Within scalar-relativistic Hartree-Fock, an isolated system of one neutral boron atom and one neutral carbon atom (lowest electronic state found, spin-unrestricted) (remark: unlike r2SCAN's) is found to have a net number of unpaired spins (0.9 Å apart) of 3.